First-principles data

an adlayer of atomic C on Ni/Si-terminated NiSi(010) (axes b < a < c), 1.16 nm² cell / rev-vdW-DF2 (remark: the surface itself rearranges) / work function (8.7 per nm²) 4.97 eV / mean Bader charge per adsorbate (8.7 per nm²) -1.84 e / work function (10.4 per nm²) 5.08 eV / mean Bader charge per adsorbate (10.4 per nm²) -1.84 e / work function (11.3 per nm²) 5.06 eV / mean Bader charge per adsorbate (11.3 per nm²) -1.77 e
amorphous oxide with a metal composition of In:Ga:Zn = 4:1:1, O atom (of a hydroxyl; neighbours Ga at 1.96 Å (which has 4 O), In at 2.28 Å (5 O), In at 2.35 Å (5 O); H at 0.972 Å; 0.97 Å from the defect) at interstitial H (charge +1; as a hydroxyl; nearest metals Ga at 2.4 Å, In at 2.7 Å, In at 2.7 Å, Ga at 2.9 Å and Ga at 3.1 Å) / r2SCAN with half a core hole (remark: such values missed their lab check; a learned potential made the glass) / shift of the onset of the O K-edge absorption (relative to the same atom without the defect) 2.44 eV / shift of the centroid of the O K-edge absorption (relative to the same atom without the defect) 1.23 eV